Simulation summary

Task: estimate the RPBE//rev-vdW-DF2 result for the decomposition of TaBr5* to TaBr4* + Br* over silicon-terminated TaSi2(10-12) with preadsorbed iodine (6.5 atoms/nm²) (surface cell area 1.53 nm²) (remark: the surface itself rearranges; the layer rearranges into a higher form than its reference, and a lower one may exist; the search may have missed a lower arrangement of the layer; the clean surface was searched harder than the layer; only an estimate, as no saddle converged; it binds differently on the clean surface).
Answer: E_TS(covered) − E_TS(clean), both relative to the gas phase 2.21 eV

Q: What does r²SCAN ΔSCF on r²SCAN+rVV10 geometries give for a Ga atom (in C2H6Ga; bonded to 2 C, and to 2 O of the surface) of the adsorbed product of the step O-H* + GaMe3 → O-GaMe2* + CH4 on Ge(100)-(2×1) with every dimer capped by one OH and one H, the OH groups aligned on one side of the row (at a coverage of 0.78/nm²) (remark: its lab check passed, but had no case like this; its calibration, in a metal, may not carry over; the product may have lower forms)?
A: The binding energy E_b of the gallium 2p3/2 level with respect to the vacuum level of the surface without adsorbates (calibrated to one measured line) is 1121.56 eV.

Task: estimate the DD-PBE0 on r²SCAN geometries result for a single interstitial Ga atom in a-Ta2O5 (E_F − E_VBM = E_g/2) (remark: not checked against measurements; a learned potential made the glass).
Answer: minimum-energy charge state q 3 e

Q: What does harmonic transition-state theory on optB88-vdW//rev-vdW-DF2 give for cleavage of hydrogen from surface-bound NiHCl, with NiCl and H both staying adsorbed, on NiAl(100) terminated by aluminum (remark: the same calculation in rev-vdW-DF2 missed its lab check on barriers)?
A: The log10 k_f(200 °C) in s⁻¹ is 7.3, the log10 k_f(300 °C) in s⁻¹ is 8.4, the log10 k_f(400 °C) in s⁻¹ is 9.2 and the log10 of the reverse rate constant in s⁻¹ at 300 °C, per site at unit coverages is 9.1.

Task: estimate the r²SCAN+rVV10 result for Sr-doped polar orthorhombic (Pca2_1) Hf0.5Zr0.5O2 with Sr on 3.12% of cation sites, compensating vacancies on 1.56% and uncompensated vacancies on 1.56% of the O sites (zero stress, single Zr16Hf15SrO62 SQS cell, homogeneous polarization switching with polar and spacer layers interchanged).
Answer: average anion displacement relative to the cations 0.517 Å and effective charge per anion over the polarisation reversal path -2.01 e

Task: estimate the binary-encounter-Bethe (BEB) theory on G0W0 levels//ωB97X-D3(BJ) result for gaseous GeH2(tBu) (name: (tert-butyl)dihydridogermanium) (remark: not checked against measurements).
Answer: σ_ion (total, electron impact, 10 eV) 0.340 Å², σ_ion (total, electron impact, 12 eV) 0.946 Å², σ_ion (total, electron impact, 15 eV) 2.81 Å², σ_ion (total, electron impact, 20 eV) 6.76 Å², σ_ion (total, electron impact, 30 eV) 12.2 Å² and σ_ion (total, electron impact, 50 eV) 16.0 Å²

Task: estimate the r²SCAN+rVV10 result for one NH3 molecule in As2Se3 with an amorphous structure (at the transition state in the bottleneck of one simulation cell, centered 2.27 Å from the nearest atom of the unperturbed glass, shortest contact H···Se 2.64 Å) (remark: a learned potential made the glass; a lower path may be missing).
Answer: highest harmonic frequency of the guest (host atoms fixed) 3530 cm^-1, 2nd highest harmonic eigenfrequency of the guest with the glass immobilised 3510 cm^-1, 3rd highest guest harmonic frequency in the frozen-host approximation 3400 cm^-1, ω_harm of the guest (4th highest mode, fixed host) 1630 cm^-1, ω_harm of the guest (5th highest mode, fixed host) 1600 cm^-1 and ω_harm of the guest (6th highest mode, fixed host) 1080 cm^-1

Task: estimate the collision-limit rate theory on PW6B95-D3(BJ)//ωB97X-D3(BJ) result for ligand exchange between Ta(CH3O)5 and SiH3N(CH3)2 to give Ta(N(CH3)2)(CH3O)4 and SiH3OCH3 in the gas phase (remark: not checked against measurements; no saddle was found, and the real rate may be far lower).
Answer: log10 rate constant (upper bound, cm3 molecule-1 s-1, 100 °C, high-P limit) -11.0, log10 rate constant (upper bound, cm3 molecule-1 s-1, 200 °C, high-P limit) -10.8, log10 rate constant (upper bound, cm3 molecule-1 s-1, 300 °C, high-P limit) -10.7 and log10 rate constant (upper bound, cm3 molecule-1 s-1, 400 °C, high-P limit) -10.6

Task: estimate the DFT-PBEsol result for the anatase polymorph of TiO2 with 2 Zn and 4 Sb incorporated substitutionally at Ti sites for every 12 formula units (lowest-energy configuration found, zero stress) (remark: the same calculation in r2SCAN+rVV10 missed its lab check; these methods wrongly put other TiO2 phases below rutile).
Answer: relative phase energy E − E(rutile) 62.7 meV per formula unit

Q: What does r²SCAN+rVV10 give for 2H-stacked WSe2 (P63/mmc) in which carbon substitutes for 2.08% of the selenium atoms (impurity density 6.7×10²⁰ cm⁻³) (3D bulk layered phase, charge-neutral ordered dopants, undoped r2SCAN+rVV10 cell, 3m dopant site) (remark: not checked against measurements)?
A: The average C nearest-neighbor distance is 2.027 Å, the C off-centering distance is 0.83 Å and the mean radius R_1 of the replaced atom's first coordination shell in the dopant-free host is 2.533 Å.

Q: What does DFT (LDA) give for a bilayer of GaSe-type GaInS2 (S-Ga-In-S from the bottom) on SnSe2 midway between AbC AccA and AbC BaaB stacking (site order bottom to top, uppercase = anion, coherently strained layers) (remark: not checked against measurements)?
A: The energy relative to AbC AccA stacking is 16.14 meV per unit cell, the perpendicular distance between facing atomic planes of neighbouring layers is 3.081 Å and the electrostatic potential step Δφ across the slab (vacuum above minus below) is -297.8 mV.

Q: What does HSE06-D3(BJ)//r²SCAN+rVV10 give for the etch step SF4(g) → F (on 1 Ni) + SF3 (on 2 Ni and 1 O), with the surface's Ni-O parted (SF4 breaking its S-F bond) on clean NiO(100) surface (1.38 nm² surface cell) (remark: not checked against measurements; no Hubbard U)?
A: The energy of the product relative to the separated reactants is -0.45 eV.

Q: What does RPBE give for the Zr monomer at an A step (square microfacet) on Pd(111) (remark: the same calculation in r2SCAN+rVV10 missed its lab check on metal adatoms; the adatom is metastable, as it's lower once it enters or rearranges the surface; the slab's magnetism may be an artefact)?
A: The atomic adsorption energy at the ascending step edge, relative to the free atom (negative if bound) is -7.886 eV.

Q: What does HSE06 ΔSCF on r²SCAN+rVV10 geometries give for a Cl atom (in Cl3HSW; bonded to W; accepting 2 H bonds from O; one of 3 alike) of the adsorbed product of the step O-WCl4* + H2S → O-WCl3(SH)* + HCl (earlier: WCl5 binds at O-H and loses Cl as HCl) on α-cristobalite SiO2(101) slab with single (Q3) silanols at a coverage of 4.9 nm⁻² (at a coverage of 0.61/nm²) (remark: its lab check passed, but had no case like this; the product may have lower forms)?
A: The binding energy E_b of the chlorine 2p3/2 level with respect to the vacuum level of the surface without adsorbates (calibrated to one measured line) is 205.22 eV.

Task: estimate the binary-encounter-Bethe (BEB) theory on G0W0 levels//ωB97X-D3(BJ) result for gaseous SnCl2(OiPr) (name: dichloro(isopropoxo)tin) (remark: not checked against measurements).
Answer: E(σ_max) for electron-impact ionization 71 eV

Q: What does transition-state theory on PBEsol with r²SCAN+rVV10's prefactor give for the Zn monomer at an A step (square microfacet) on Ag(111) (remark: the same calculation in r2SCAN+rVV10 missed its lab check on barriers)?
A: The step-down hop rate per path at 25 °C is 5.8e+08 s⁻¹, the step-down hop rate per path at 100 °C is 3e+09 s⁻¹, the step-down hop rate per path at 250 °C is 2e+10 s⁻¹ and the step-down hop rate per path at 400 °C is 5.5e+10 s⁻¹.

Task: estimate the r²SCAN+rVV10 result for the reaction Si-O + H2S → Si-SH + H-O of one molecule with one Si-O bond in BPSG with an atomic ratio B:P:Si = 3:2:14 (modeled as Si28B6P4O75) (at one 1.6 Å bond selected for low product energy, attacked Si coordinated by 4 O, leaving O by 1 B and 1 Si, Si–O–B angle 140°) (remark: this method missed its lab check on reaction energies; the glass is a bond-switching model).
Answer: reaction Gibbs energy at 25 °C and 1 bar partial pressure of each gas 0.69 eV, reaction Gibbs energy at 400 °C and 1 bar partial pressure of each gas 1.31 eV and reaction Gibbs energy at 900 °C and 1 bar partial pressure of each gas 2.10 eV

Q: What does DD-PBE0 on HSE06 geometries give for Si on the La site paired with the O vacancy in hexagonal lanthanum sesquioxide in P-3m1, #164 (charge +2, spin 1/2, on the O site with 6 La at a mean 2.73 Å, about Cs symmetry, nucleus: La with 6 O at 2.32 to 2.70 Å, 4.14 Å from the atom with the most spin, mean of 2 alike)?
A: The Voronoi atomic spin population ρ is 0.099 electrons.

Task: estimate the DFT-HSE06 result for Ga replacing Hf near the interface of an amorphous HfO2 layer on amorphous InGaZnO4 (5.9 Å deep in the a-HfO2 layer measured from interface 2, bonded to 7 O) (remark: one site in one model).
Answer: total spin magnetic moment (q = -1) 0.00 μ_B, distance from the Ga atom to its nearest bonded neighbor, O, in the -1 charge state 1.868 Å and IAO-based partial atomic charge on Ga at total charge -1 1.06 e

Q: What does PBE0-D3(BJ)/SMD//B3LYP-D4 give for the aqueous Al(OH)2(H2O)-AsH2 + HCl reaction (Al–As cleavage, AlAs cluster model) (explicit solvation by 3 extra waters, 1 molar etchant in preassociated form, direct channel, not via an adduct) (remark: this method missed its lab check; the metal has fewer neighbors than in many solids, so may react far more easily than its film; the metal may hold too few waters; ωB97M-V's barriers on metals are below measured ones)?
A: The maximum Gibbs energy rise from the reactants or any on- or off-path minimum to a later transition state at 25 °C is 44.5 kJ mol⁻¹ and the log10 of the per-bond transition state theory rate in s⁻¹ at 25 °C with 1 M preformed etchant complex is 5.0.

Q: What does DFT-r2SCAN give for a Zn atom (bonded to 5 O; 3.94 Å from the defect) at an O vacancy holding two H (charge +2; as one H on metal and a hydroxyl; the missing O was bonded to 4 Zn; nearest metals Zn at 1.9 Å, Zn at 2.0 Å, Zn at 2.2 Å, Zn at 2.4 Å and Zn at 2.7 Å) in amorphous In-Zn oxide (In:Zn = 1:5) (remark: not checked against measurements; a learned potential made the glass; without the cell's charged background, about 0.2 eV higher per unit of positive charge; with the core hole its sign may differ)?
A: The ΔE_B(Zn 1s, initial state) with respect to the pristine-film Zn average is -0.55 eV and the initial-state ΔBE(Zn 1s) vs. the same atom without the defect is 0.03 eV.

Q: What does DFT-HSE06 give for a Si vacancy near the Si4O5N2/Si(001) interface (2.1 Å into the Si from interface 1, at a site bonded to 4 Si) (remark: one site in one model; this method missed its lab check)?
A: The isotropic HFCC (29Si) of the atom with the largest spin population, charge state -1 is -475.2 MHz.

Q: What does LAK on r²SCAN geometries give for a Ga atom (bonded to 5 O; 3.59 Å from the defect) at an O vacancy (charge +2; the missing O was bonded to 1 In and 2 Ga; nearest metals Ga at 2.3 Å, Ga at 2.4 Å, In at 2.6 Å, Zn at 2.8 Å and Ga at 3.1 Å) in non-crystalline In–Ga–Zn oxide with [In]:[Ga]:[Zn] = 2:3:1 (remark: such values missed their lab check; a learned potential made the glass; includes a lasting rearrangement of the glass)?
A: The ⁷¹Ga NMR quadrupolar coupling parameter C_Q is -19.7 MHz.

Task: estimate the DFT-HSE06 result for Al on the Ti site paired with the H interstitial in tetragonal strontium titanium trioxide (charge +1, spin 1/2, about C1 symmetry, nucleus: Sr with 1 H at 2.44 Å and 11 O at 2.54 to 2.87 Å, 2.85 Å from the atom with the most spin) (remark: some of the distortion may be the host's own; the sign means little, as η is near 1).
Answer: nuclear quadrupole coupling constant of ⁸⁷Sr 13.0 MHz and asymmetry parameter η 0.98